{"formula": "NiCl₂(10-14) carrying one additional NiCl₂ formula unit", "case": "reaction Ni* + 2 Cl* + THF(g) → NiCl2(THF)(g) at the added Ni atom (originally bonded to 4 Cl), simulation cell with a 1.44 nm² cross-section parallel to the surface", "xc": "ωB97M-V//r2SCAN+rVV10", "remark": "not checked against measurements", "overall reaction energy per atom removed [eV]": 0.38}
{"formula": "fluorinated (111) surface of cubic bixbyite In₂O₃, 3.4 F atoms/nm²", "case": "reaction In* + 3 F* + CH3COOH(g) → In vacancy + InF2(CH3COO)(g) + HF(g) at a top In atom (originally bonded to 3 O and 3 F), simulation cell with a 1.78 nm² cross-section parallel to the surface", "xc": "RPBE//r2SCAN+rVV10", "remark": "r2SCAN+rVV10 missed its lab check on which materials etch", "overall reaction energy per atom removed [eV]": 3.40}
{"formula": "MgCl₂(10-14)", "case": "reaction Mg* + 2 Cl* + 2 SMe2(g) → Mg vacancy + MgCl2(SMe2)2(g) at a top Mg atom (originally bonded to 5 Cl), simulation cell with a 1.56 nm² cross-section parallel to the surface", "xc": "r2SCAN+rVV10", "remark": "not checked against measurements", "overall reaction energy per atom removed [eV]": 1.39}
{"formula": "NiF₂ in its bulk form", "sg": "P42/mnm", "case": "etch reaction NiF2(s) + 2 HNMe2(g) → Ni(NMe2)2(g) + 2 HF(g)", "xc": "ωB97M-V//r2SCAN+rVV10", "remark": "only r2SCAN+rVV10 has a lab check's verdict; its electronic state is in doubt", "overall reaction energy per atom removed [eV]": 4.55}
{"formula": "LiF in its bulk form", "sg": "Fm-3m", "case": "etch reaction LiF(s) + THF(g) → LiF(THF)(g)", "xc": "ωB97M-V//r2SCAN+rVV10", "remark": "only r2SCAN+rVV10 has a lab check's verdict", "overall reaction energy per atom removed [eV]": 2.04}
{"formula": "ZrF₄(100) in the β phase", "case": "reaction Zr* + 4 F* + NMe3(g) → Zr vacancy + ZrF4(NMe3)(g) at a top Zr atom (originally bonded to 6 F), simulation cell with a 1.54 nm² cross-section parallel to the surface", "xc": "RPBE//r2SCAN+rVV10", "remark": "not checked against measurements", "overall reaction energy per atom removed [eV]": 0.07}
{"formula": "PdCl₂ in its bulk form", "sg": "Pnnm", "case": "etch reaction PdCl2(s) + CH3CN(g) → PdCl2(CH3CN)(g)", "xc": "HSE06-D3(BJ)//r2SCAN+rVV10", "remark": "only r2SCAN+rVV10 has a lab check's verdict", "overall reaction energy per atom removed [eV]": 1.70}
{"formula": "ScF3(100) at its fivefold site", "case": "reaction Sc* + 3 F* + 3 Hdmae(g) → Sc vacancy + Sc(dmae)3(g) + 3 HF(g) (dmae = 2-dimethylaminoethoxide) at a top Sc atom (originally bonded to 5 F), 1.62 nm² cell", "xc": "HSE06-D3(BJ)//r2SCAN+rVV10", "remark": "r2SCAN+rVV10 missed its lab check on which materials etch; includes a rearrangement of the surface; the vacancy's form may be peculiar to r2SCAN+rVV10", "overall reaction energy per atom removed [eV]": 5.78}
{"formula": "SrF2(111)", "case": "reaction Sr* + 2 F* + 2 HI(g) → Sr vacancy + SrI2(g) + 2 HF(g) at a top Sr atom (originally bonded to 7 F), 1.29 nm² cell", "xc": "ωB97M-V//r2SCAN+rVV10", "remark": "r2SCAN+rVV10 missed its lab check on which materials etch", "overall reaction energy per atom removed [eV]": 5.99}
{"formula": "fluorinated m-ZrO₂(-111), F areal density 18.0 × 10¹⁴ cm⁻²", "case": "reaction Zr* + 4 F* + 3 H2O(g) → Zr vacancy + ZrF(OH)3(g) + 3 HF(g) at a top Zr atom (originally bonded to 6 F; already out on the surface, 6.4 Å from its lattice site), for a reconstructed variant of the surface, lateral cell area 1.33 nm²", "xc": "rev-vdW-DF2//r2SCAN+rVV10", "remark": "r2SCAN+rVV10 missed its lab check on which materials etch; the surface has many rebuilt forms, and lower ones may exist; the surface is metastable, as it has a lower form", "overall reaction energy per atom removed [eV]": 3.66}
{"formula": "FeF₃(01-12) slab at its fivefold-coordinated site", "case": "reaction Fe* + 3 F* + Sn(acac)2(g) → Fe vacancy + FeF2(acac)(g) + SnF(acac)(g) at a top Fe atom (originally bonded to 5 F), simulation cell with a 1.33 nm² cross-section parallel to the surface", "xc": "RPBE//r2SCAN+rVV10", "remark": "r2SCAN+rVV10 missed its lab check on which materials etch", "overall reaction energy per atom removed [eV]": 1.28}
{"formula": "YF₃ in its bulk form", "sg": "Pnma", "case": "etch reaction YF3(s) + 2 CO(g) → YF3(CO)2(g)", "xc": "rev-vdW-DF2//r2SCAN+rVV10", "remark": "only r2SCAN+rVV10 has a lab check's verdict", "overall reaction energy per atom removed [eV]": 3.16}
{"formula": "CdF₂(111)", "case": "reaction Cd* + 2 F* + 2 SiBr4(g) → Cd vacancy + CdBr2(g) + 2 SiFBr3(g) at a top Cd atom (originally bonded to 7 F), simulation cell with a 1.50 nm² cross-section parallel to the surface", "xc": "ωB97M-V//r2SCAN+rVV10", "remark": "r2SCAN+rVV10 missed its lab check on which materials etch", "overall reaction energy per atom removed [eV]": 1.42}
{"formula": "LaCl₃(10-10)", "case": "reaction La* + 3 Cl* + 3 CH3COOH(g) → La vacancy + La(CH3COO)3(g) + 3 HCl(g) at a top La atom (originally bonded to 8 Cl), simulation cell with a 1.96 nm² cross-section parallel to the surface", "xc": "HSE06-D3(BJ)//r2SCAN+rVV10", "remark": "r2SCAN+rVV10 missed its lab check on which materials etch", "overall reaction energy per atom removed [eV]": 4.79}
{"formula": "CaF₂ in its bulk form", "sg": "Fm-3m", "case": "etch reaction CaF2(s) + 2 PMe3(g) → CaF2(PMe3)2(g)", "xc": "r2SCAN+rVV10", "overall reaction energy per atom removed [eV]": 2.95}
{"formula": "LaF₃ in its bulk form", "sg": "P-3c1", "case": "etch reaction LaF3(s) + 2 CH3SH(g) → LaF(SCH3)2(g) + 2 HF(g)", "xc": "r2SCAN+rVV10", "overall reaction energy per atom removed [eV]": 6.41}
{"formula": "CuBr(110)", "case": "reaction Cu* + Br* + NH3(g) → Cu vacancy + CuBr(NH3)(g) at a top Cu atom (originally bonded to 3 Br), simulation cell with a 1.78 nm² cross-section parallel to the surface", "xc": "rev-vdW-DF2//r2SCAN+rVV10", "remark": "not checked against measurements; the whole slab distorted, so it may not be the real surface", "overall reaction energy per atom removed [eV]": 0.64}
{"formula": "HfF4(-111)", "case": "reaction Hf* + 4 F* + 3 CH4(g) → Hf vacancy + HfF(CH3)3(g) + 3 HF(g) at a top Hf atom (originally bonded to 6 F), 1.78 nm² cell", "xc": "ωB97M-V//r2SCAN+rVV10", "remark": "r2SCAN+rVV10 missed its lab check on which materials etch", "overall reaction energy per atom removed [eV]": 9.97}
{"formula": "bulk GaF3", "sg": "R-3c", "case": "etch reaction GaF3(s) + H2O(g) → GaF2(OH)(g) + HF(g)", "xc": "HSE06-D3(BJ)//r2SCAN+rVV10", "remark": "only r2SCAN+rVV10 has a lab check's verdict", "overall reaction energy per atom removed [eV]": 2.68}
{"formula": "sixfold-coordinated site on the α-AlF₃ (01-12) surface", "case": "reaction Al* + 3 F* + CO(g) → Al vacancy + AlF3(CO)(g) at a top Al atom (originally bonded to 6 F), simulation cell with a 1.92 nm² cross-section parallel to the surface", "xc": "rev-vdW-DF2//r2SCAN+rVV10", "remark": "not checked against measurements", "overall reaction energy per atom removed [eV]": 4.17}
{"formula": "TiO₂ in its bulk form", "sg": "P42/mnm", "case": "etch reaction TiO2(s) + 4 CH3SH(g) → Ti(SCH3)4(g) + 2 H2O(g)", "xc": "rev-vdW-DF2//r2SCAN+rVV10", "remark": "only r2SCAN+rVV10 has a lab check's verdict", "overall reaction energy per atom removed [eV]": 2.15}
{"formula": "fluorinated (111) surface of cubic bixbyite Y₂O₃, 3.1 F atoms/nm²", "case": "reaction Y* + 3 F* + 3 HI(g) → Y vacancy + YI3(g) + 3 HF(g) at a top Y atom (originally bonded to 3 O and 3 F), simulation cell with a 1.94 nm² cross-section parallel to the surface", "xc": "ωB97M-V//r2SCAN+rVV10", "remark": "r2SCAN+rVV10 missed its lab check on which materials etch", "overall reaction energy per atom removed [eV]": 9.31}
{"formula": "AgCl(100)", "case": "reaction Ag* + Cl* + TMEDA(g) → Ag vacancy + AgCl(TMEDA)(g) (TMEDA = tetramethylethylenediamine) at a top Ag atom (originally bonded to 4 Cl), simulation cell with a 1.81 nm² cross-section parallel to the surface", "xc": "rev-vdW-DF2//r2SCAN+rVV10", "remark": "not checked against measurements; the whole slab distorted, so it may not be the real surface", "overall reaction energy per atom removed [eV]": 0.81}
{"formula": "fluorine-passivated β-Ga₂O₃(010) with 11.6 fluorine atoms per nm²", "case": "reaction Ga* + 3 F* + 2 CF3COOH(g) → Ga vacancy + GaF(CF3COO)2(g) + 2 HF(g) at a top Ga atom (originally bonded to 3 F and 2 O), simulation cell with a 1.37 nm² cross-section parallel to the surface", "xc": "RPBE//r2SCAN+rVV10", "remark": "r2SCAN+rVV10 missed its lab check on which materials etch; the surface is metastable, as it has a lower form", "overall reaction energy per atom removed [eV]": 2.14}
{"formula": "chlorinated m-HfO₂(-111) with 9.2 Cl/nm²", "case": "reaction Hf* + 4 Cl* + 2 Hacnac(g) → Hf vacancy + HfCl2(acnac)2(g) + 2 HCl(g) (acnac = 4-iminopent-2-en-2-olate) at a top Hf atom (originally bonded to 4 O and 3 Cl), simulation cell with a 1.31 nm² cross-section parallel to the surface", "xc": "ωB97M-V//r2SCAN+rVV10", "remark": "r2SCAN+rVV10 missed its lab check on which materials etch; includes the strain of a crowded layer; may include a rearrangement of the surface", "overall reaction energy per atom removed [eV]": 0.90}
{"formula": "CoO in its bulk form", "sg": "Fm-3m", "case": "etch reaction CoO(s) + 2 Hacnac(g) → Co(acnac)2(g) + H2O(g) (acnac = 4-iminopent-2-en-2-olate)", "xc": "HSE06-D3(BJ)//r2SCAN+rVV10", "remark": "only r2SCAN+rVV10 has a lab check's verdict; another spin state is close in energy", "overall reaction energy per atom removed [eV]": 0.38}
{"formula": "Fe₂O₃ in its bulk form", "sg": "R-3c", "case": "etch reaction 1/2 Fe2O3(s) + 3 Hhfac(g) → Fe(hfac)3(g) + 1.5 H2O(g)", "xc": "RPBE//r2SCAN+rVV10", "remark": "only r2SCAN+rVV10 has a lab check's verdict; another spin state is close in energy", "overall reaction energy per atom removed [eV]": -0.17}
{"formula": "bare alpha-Al₂O₃(0001)", "case": "reaction Al* + 3 HCl(g) + THF(g) → Al vacancy holding 3 H + AlCl3(THF)(g) at a top Al atom (originally bonded to 3 O), simulation cell with a 1.37 nm² cross-section parallel to the surface", "xc": "rev-vdW-DF2//r2SCAN+rVV10", "remark": "not checked against measurements", "overall reaction energy per atom removed [eV]": -2.70}
{"formula": "elemental Ni in bulk form", "sg": "Fm-3m", "case": "etch reaction Ni(s) + 2 HCl(g) + CO(g) → NiCl2(CO)(g) + H2(g)", "xc": "RPBE//r2SCAN+rVV10", "remark": "not checked against measurements; another spin state is close in energy", "overall reaction energy per atom removed [eV]": 0.28}
{"formula": "MnCl₂ in its bulk form", "sg": "R-3m", "case": "etch reaction MnCl2(s) + NH3(g) → MnCl(NH2)(g) + HCl(g)", "xc": "ωB97M-V//r2SCAN+rVV10", "remark": "only r2SCAN+rVV10 has a lab check's verdict", "overall reaction energy per atom removed [eV]": 3.81}
{"formula": "SnF₄(001)", "case": "reaction Sn* + 4 F* + 2 Zn(C2H5)2(g) → Sn vacancy + SnF2(C2H5)2(g) + 2 ZnF(C2H5)(g) at a top Sn atom (originally bonded to 6 F), simulation cell with a 1.65 nm² cross-section parallel to the surface", "xc": "RPBE//r2SCAN+rVV10", "remark": "r2SCAN+rVV10 missed its lab check on which materials etch", "overall reaction energy per atom removed [eV]": 0.00}
{"formula": "rutile-structured SnO₂(110) after surface fluorination to 9.3 F/nm²", "case": "reaction Sn* + 4 F* + 2 Hacnac(g) → Sn vacancy + SnF2(acnac)2(g) + 2 HF(g) (acnac = 4-iminopent-2-en-2-olate) at a top Sn atom (originally bonded to 5 O and 1 F), simulation cell with a 1.29 nm² cross-section parallel to the surface", "xc": "r2SCAN+rVV10", "remark": "this method missed its lab check on which materials etch; sensitive to the slab's thickness", "overall reaction energy per atom removed [eV]": 4.85}